Simulation summary

HNMe2 adsorbed on Si(110), with one H on each top Si atom, adsorbed without dissociation, 0.80/nm² | r2SCAN+rVV10 | deformation energy of the surface 0.03 eV | adsorbate preparation energy 0.00 eV | adsorbate-surface interaction energy E_int at the adsorbed geometry -0.36 eV | nonlocal dispersion component of E_ads -0.18 eV
H2S adsorbed on hydroxylated α-Al2O3(1-102), with 4.1 terminal OH and 4.1 bridging OH per nm², coverage 0.82 per nm², intact | r2SCAN+rVV10 (remark: at best metastable, as a reacted form is lower in r2SCAN+rVV10) | deformation energy of the surface 0.54 eV | adsorbate preparation energy 0.09 eV | adsorbate-surface interaction energy E_int at the adsorbed geometry -1.62 eV | nonlocal dispersion component of E_ads -0.21 eV | change in zero-point energy upon adsorption 0.08 eV | maximum adsorbate vibrational wavenumber (harmonic approximation) 2658 1/cm
SnCl4 adsorbed on α-quartz SiO2(0001) with 9.7 geminal silanols per nm², coverage 0.70 per nm², intact | r2SCAN+rVV10 | deformation energy of the surface 0.25 eV | adsorbate preparation energy 0.32 eV | adsorbate-surface interaction energy E_int at the adsorbed geometry -1.22 eV | nonlocal dispersion component of E_ads -0.38 eV | change in zero-point energy upon adsorption 0.02 eV | maximum adsorbate vibrational wavenumber (harmonic approximation) 380 1/cm
GaMe3 adsorbed on fluorinated monoclinic ZrO2(-111), with 18.0 F per nm², adsorbed without dissociation, 0.75/nm² | r2SCAN+rVV10 (remark: the surface is metastable, as it has a lower form; a bond of the surface opens) | deformation energy of the surface 0.86 eV | adsorbate preparation energy 0.49 eV | adsorbate-surface interaction energy E_int at the adsorbed geometry -2.09 eV | nonlocal dispersion component of E_ads -0.26 eV
ZnMe2 adsorbed on TiN(111), with a full layer of NH in the places of the next N, adsorbed without dissociation, 1.08/nm² | r2SCAN+rVV10 (remark: an idealized termination) | deformation energy of the surface 0.02 eV | adsorbate preparation energy 0.02 eV | adsorbate-surface interaction energy E_int at the adsorbed geometry -0.47 eV | nonlocal dispersion component of E_ads -0.28 eV
atomic O adsorbed on GaN(0001), with three Cl for every four top Ga atoms, θ = 0.95 nm⁻² | r2SCAN+rVV10 (remark: the slab has an unscreened polarization field; a bond of the surface opens) | deformation energy of the surface 0.70 eV | adsorbate-surface interaction energy E_int at the adsorbed geometry -3.21 eV | nonlocal dispersion component of E_ads -0.09 eV | change in zero-point energy upon adsorption 0.08 eV | maximum adsorbate vibrational wavenumber (harmonic approximation) 726 1/cm
H2O adsorbed on fluorinated wurtzite ZnO(0001), with 5.6 bridging F per nm², coverage 0.92 per nm², intact | r2SCAN+rVV10 (remark: the slab has an unscreened polarization field; a bond of the surface opens) | deformation energy of the surface 0.40 eV | adsorbate preparation energy 0.03 eV | adsorbate-surface interaction energy E_int at the adsorbed geometry -1.58 eV | nonlocal dispersion component of E_ads -0.11 eV | change in zero-point energy upon adsorption 0.13 eV | maximum adsorbate vibrational wavenumber (harmonic approximation) 3459 1/cm
C2H6 on a Ge(100)-(2×1) slab whose dimer atoms each carry one Cl, adsorbed without dissociation, 0.78/nm² | r2SCAN+rVV10 | deformation energy of the surface 0.00 eV | adsorbate preparation energy 0.00 eV | adsorbate-surface interaction energy E_int at the adsorbed geometry -0.17 eV | nonlocal dispersion component of E_ads -0.11 eV
CO on amorphous HfO2 with fluorine at 6.7 per nm², adsorbed without dissociation, 0.84/nm² | r2SCAN+rVV10 (remark: one small patch, and a learned potential made the glass; the surface is metastable, as it has a lower form) | deformation energy of the surface 0.10 eV | adsorbate preparation energy 0.00 eV | adsorbate-surface interaction energy E_int at the adsorbed geometry -0.73 eV | nonlocal dispersion component of E_ads -0.10 eV | change in zero-point energy upon adsorption 0.06 eV | maximum adsorbate vibrational wavenumber (harmonic approximation) 2263 1/cm
SiH2Cl2 on amorphous Si3N4 bearing NH2 and NH at 4.3 and 4.3 per nm², respectively, adsorbed without dissociation, 0.86/nm² | r2SCAN+rVV10 (remark: one small patch, and a learned potential made the glass; the surface is metastable, as it has a lower form) | deformation energy of the surface 0.24 eV | adsorbate preparation energy 0.94 eV | adsorbate-surface interaction energy E_int at the adsorbed geometry -2.08 eV | nonlocal dispersion component of E_ads -0.34 eV | change in zero-point energy upon adsorption 0.04 eV | maximum adsorbate vibrational wavenumber (harmonic approximation) 2298 1/cm
Si(OEt)4 adsorbed on Ru(0001), with a quarter layer of O in hcp hollows (2×2), adsorbed without dissociation, 0.99/nm² | r2SCAN+rVV10 | deformation energy of the surface 0.11 eV | adsorbate preparation energy 0.32 eV | adsorbate-surface interaction energy E_int at the adsorbed geometry -2.01 eV | nonlocal dispersion component of E_ads -1.06 eV
H2 adsorbed on clean cubic TaN(100) (distorted), adsorbed without dissociation, 0.65/nm² | r2SCAN+rVV10 (remark: the thin slab distorts; the surface is metastable, as it has a lower form) | deformation energy of the surface 0.03 eV | adsorbate preparation energy 0.01 eV | adsorbate-surface interaction energy E_int at the adsorbed geometry -0.21 eV | nonlocal dispersion component of E_ads -0.07 eV | change in zero-point energy upon adsorption 0.12 eV | maximum adsorbate vibrational wavenumber (harmonic approximation) 4070 1/cm
SiHCl3 adsorption on AlN(0001) covered by NH2 on 0.75 and NH3 on 0.25 of the top Al atoms, adsorbed without dissociation, 1.00/nm² | r2SCAN+rVV10 (remark: the slab has an unscreened polarization field) | deformation energy of the surface 0.00 eV | adsorbate preparation energy 0.00 eV | adsorbate-surface interaction energy E_int at the adsorbed geometry -0.39 eV | nonlocal dispersion component of E_ads -0.27 eV | change in zero-point energy upon adsorption 0.01 eV | maximum adsorbate vibrational wavenumber (harmonic approximation) 2300 1/cm
SiMe3(OEt) adsorbed on bare Mo(110), adsorbed without dissociation, 0.89/nm² | r2SCAN+rVV10 | deformation energy of the surface 0.11 eV | adsorbate preparation energy 0.21 eV | adsorbate-surface interaction energy E_int at the adsorbed geometry -1.45 eV | nonlocal dispersion component of E_ads -0.66 eV
acetylacetone (enol) adsorbed on bare Ir(111), adsorbed without dissociation, 0.98/nm² | r2SCAN+rVV10 | deformation energy of the surface 0.41 eV | adsorbate preparation energy 2.38 eV | adsorbate-surface interaction energy E_int at the adsorbed geometry -4.44 eV | nonlocal dispersion component of E_ads -0.81 eV
TiBr4 adsorbed on bare W(110), coverage 0.88 per nm², intact | r2SCAN+rVV10 (remark: partly dissociated, with a bond stretched by over 18%; at best metastable, as a reacted form is lower in r2SCAN+rVV10) | deformation energy of the surface 0.30 eV | adsorbate preparation energy 4.78 eV | adsorbate-surface interaction energy E_int at the adsorbed geometry -9.44 eV | nonlocal dispersion component of E_ads -1.00 eV | change in zero-point energy upon adsorption 0.00 eV | maximum adsorbate vibrational wavenumber (harmonic approximation) 295 1/cm
HCl adsorbed on a bare amorphous InGaZnO4 slab, adsorbed without dissociation, 0.86/nm² | r2SCAN+rVV10 (remark: one small patch, and a learned potential made the glass; at best metastable, as a reacted form is lower in r2SCAN+rVV10) | deformation energy of the surface 0.10 eV | adsorbate preparation energy 0.16 eV | adsorbate-surface interaction energy E_int at the adsorbed geometry -0.79 eV | nonlocal dispersion component of E_ads -0.11 eV | change in zero-point energy upon adsorption 0.03 eV | maximum adsorbate vibrational wavenumber (harmonic approximation) 1584 1/cm
H2S on an initially clean (110) surface of InAs, adsorbed without dissociation, 0.64/nm² | r2SCAN+rVV10 | deformation energy of the surface 0.08 eV | adsorbate preparation energy 0.02 eV | adsorbate-surface interaction energy E_int at the adsorbed geometry -0.89 eV | nonlocal dispersion component of E_ads -0.16 eV | change in zero-point energy upon adsorption 0.06 eV | maximum adsorbate vibrational wavenumber (harmonic approximation) 2411 1/cm
adsorbed N2O on fluorinated bixbyite-phase In2O3(111) with an F density of 10.1 nm⁻², adsorbed without dissociation, 0.56/nm² | r2SCAN+rVV10 (remark: one of several forms of this termination) | deformation energy of the surface 0.06 eV | adsorbate preparation energy 0.01 eV | adsorbate-surface interaction energy E_int at the adsorbed geometry -0.62 eV | nonlocal dispersion component of E_ads -0.19 eV | change in zero-point energy upon adsorption 0.03 eV | maximum adsorbate vibrational wavenumber (harmonic approximation) 2355 1/cm
C2H6 on an initially clean (110) surface of RuAl, adsorbed without dissociation, 1.00/nm² | r2SCAN+rVV10 | deformation energy of the surface 0.01 eV | adsorbate preparation energy 0.03 eV | adsorbate-surface interaction energy E_int at the adsorbed geometry -0.49 eV | nonlocal dispersion component of E_ads -0.23 eV
ZrCp(NMe2)3 adsorbed on bare anatase TiO2(101), adsorbed without dissociation, 0.52/nm² | r2SCAN+rVV10 | deformation energy of the surface 1.87 eV | adsorbate preparation energy 3.16 eV | adsorbate-surface interaction energy E_int at the adsorbed geometry -6.83 eV | nonlocal dispersion component of E_ads -1.11 eV
(2,4-dimethylpentadienyl)(ethylcyclopentadienyl)ruthenium adsorbed on bare Cu2O(111), coverage 0.81 per nm², intact | r2SCAN+rVV10 (remark: the surface is metastable, as it has a lower form) | deformation energy of the surface 0.73 eV | adsorbate preparation energy 0.48 eV | adsorbate-surface interaction energy E_int at the adsorbed geometry -2.93 eV | nonlocal dispersion component of E_ads -0.86 eV
NH3 adsorbed on bare GaAs(110), coverage 0.74 per nm², intact | r2SCAN+rVV10 | deformation energy of the surface 0.17 eV | adsorbate preparation energy 0.01 eV | adsorbate-surface interaction energy E_int at the adsorbed geometry -1.53 eV | nonlocal dispersion component of E_ads -0.13 eV | change in zero-point energy upon adsorption 0.12 eV | maximum adsorbate vibrational wavenumber (harmonic approximation) 3536 1/cm
HF adsorbed on bare NiSi(010), in the setting Pnma, whose b is the shortest axis, coverage 0.89 per nm², intact | r2SCAN+rVV10 (remark: the thin slab distorts; the surface is metastable, as it has a lower form; at best metastable, as a reacted form is lower in r2SCAN+rVV10) | deformation energy of the surface 0.02 eV | adsorbate preparation energy 0.02 eV | adsorbate-surface interaction energy E_int at the adsorbed geometry -0.40 eV | nonlocal dispersion component of E_ads -0.09 eV | change in zero-point energy upon adsorption 0.04 eV | maximum adsorbate vibrational wavenumber (harmonic approximation) 3527 1/cm